Computed values

B3As2Sb [Imm2], -1.5% uniaxial strain along [010] by PBEsol -> longest distance from B to its first shell of neighbours 2.245 Å, mean transverse strain 0.223 %
RuB2 [Pmmn], +0.5% biaxial strain in the (100) plane by r2SCAN -> longest distance from B to its first shell of neighbours 1.886 Å, strain normal to the (100) plane -0.344 %